Computed values

Formula & System & Theory & Remark & Result \\
\hline
gas-phase reaction GeH3(OSiMe3) → GeH3 + OSiMe3 & - & ωB97M-V//PBE0-D3(BJ) & not checked against measurements & bond dissociation enthalpy at 298 K 426.0 kJ/mol; Gibbs energy of reaction at 298 K and 1 bar 380 kJ/mol; Gibbs energy of reaction at 500 K and 1 bar 346 kJ/mol; Gibbs energy of reaction at 700 K and 1 bar 312 kJ/mol \\
Sr-site-substituted SrTiO3 in the perovskite structure (4 Ca per 8 f.u.) & one quasi-random cell, (001) film clamped to the lattice of SrMoO3, space group Pm & r²SCAN+rVV10 & not checked against measurements; for one orientation of the dopants & effective coordination number of Ca 7.9; largest displacement of Ca from its ideal site 0.57 Å; mean bond length of Ti 1.926 Å; shortest bond of Ti 1.806 Å; effective coordination number of Ti 5.1; largest displacement of Ti from its ideal site 0.26 Å \\